{"compound": "amorphous SiO2 film surface with an areal OH density of 4.1/nm²", "system": "tetrakis(dimethylamido)hafnium adsorbed on a full inhibitor layer of acetic acid (bound by AcOH + OH* → C2H3O2* + H2O; 3.4 per nm²), slab cell with a surface area of 1.45 nm²", "method": "transition-state theory on HSE06-D3(BJ)//r2SCAN+rVV10", "remark": "not checked against measurements; one patch of a glass that a learned potential made; the slab has a lower form; with estimated vibrations", "log10 of the molecular desorption rate constant in s⁻¹ at 150 °C": 12.1}
{"compound": "beta-Si3N4 (0001) with 6.0 OH and 6.0 NH groups per nm²", "system": "H2 adsorbed on a full inhibitor layer of bis(dimethylamino)dimethylsilane (bound by SiMe2(NMe2)2 + H* → SiC4H12N* + C2H7N; 2.0 per nm²), slab cell with a surface area of 1.50 nm²", "method": "transition-state theory on HSE06-D3(BJ)//r2SCAN+rVV10", "remark": "r2SCAN+rVV10 missed its lab check on layers' densities and losses; the slab has a lower form", "log10 of the molecular desorption rate constant in s⁻¹ at 150 °C": 11.4, "log10 of the molecular desorption rate constant in s⁻¹ at 250 °C": 11.3, "log10 of the molecular desorption rate constant in s⁻¹ at 350 °C": 11.2, "log10 of the molecular desorption rate constant in s⁻¹ at 450 °C": 11.1}